DFT results

Q: What does DFT (r2SCAN) give for Ba4SrGaAl5 (space group P-6m2)?
A: The density of electronic states g(E) within roughly 0.4 eV on either side of the Fermi level is 0.621 states/eV per atom.

Q: What does DFT (PBEsol) give for cubic YPo (space group Fm-3m, no. 225)?
A: The density of electronic states g(E) within roughly 0.4 eV on either side of the Fermi level is 0.673 states/eV per atom.

Q: What does r2SCAN+SOC give for orthorhombic Ba$_2$CuGa$_3$Al$_4$ (space group C222, no. 21)?
A: The density of electronic states g(E) within roughly 0.4 eV on either side of the Fermi level is 0.337 states/eV per atom.

Q: What does HSE03 give for tetragonal Sc$_4$Ge$_2$N (space group I4/mmm, no. 139)?
A: The density of electronic states g(E) within roughly 0.4 eV on either side of the Fermi level is 0.598 states/eV per atom.

Task: estimate the DFT (PBEsol) result for In on the Bi site (In$_{Bi}$) in cubic Ba$_4$ScBi$_3$O$_{12}$ (space group Im-3m, no. 229) (1 in 6) (remark: doubtful: the cells may differ in a second way, such as a distortion that only some of them made, so their differences needn't come from the stated change).
Answer: density of electronic states g(E) within roughly 0.4 eV on either side of the Fermi level 0.088 states/eV per atom

Q: What does r2SCAN+SOC give for Sb on the Nb site (Sb$_{Nb}$) in A15 Nb$_3$Sn (space group Pm-3n, no. 223) (1 in 24)?
A: The density of electronic states g(E) within roughly 0.4 eV on either side of the Fermi level is 0.855 states/eV per atom.

Task: estimate the HISS result for orthorhombic Mo$_3$CP (space group Cmcm, no. 63).
Answer: density of electronic states g(E) within roughly 0.4 eV on either side of the Fermi level 0.477 states/eV per atom

Q: What does DFT (r2SCAN) give for monoclinic ordered TiSi$_{0.5}$Ge$_{1.5}$ (space group Pm, no. 6) (remark: doubtful: the average over energy may be far from the value at the Fermi level itself, and can even change the other way)?
A: The density of electronic states g(E) within roughly 0.4 eV on either side of the Fermi level is 0.326 states/eV per atom.